{"formula": "bare ruthenium (0001) substrate compared with a beta-Si3N4 (0001) substrate exposing 6.0 OH and 6.0 NH sites per nm²", "case": "initial uptake of bis(2,4-dimethylpentadienyl)ruthenium with no inhibitor, precursor supplied at 10 Pa", "xc": "transition-state theory on rev-vdW-DF2//r²SCAN+rVV10 (no better than guessing on published processes)", "remark": "this method missed its lab check on sticking probabilities; first steps on ideal surfaces, not a film's selectivity; the slab has a lower form; this approach missed its lab check on selectivity; uptake on Ru(0001) may be too high; uptake on hydroxylated Si3N4 may be too low", "orders of magnitude in uptake-rate ratio, Ru(0001) over hydroxylated Si3N4, at 150 °C": 9.7, "orders of magnitude in uptake-rate ratio, Ru(0001) over hydroxylated Si3N4, at 250 °C": 8.2, "orders of magnitude in uptake-rate ratio, Ru(0001) over hydroxylated Si3N4, at 350 °C": 7.6}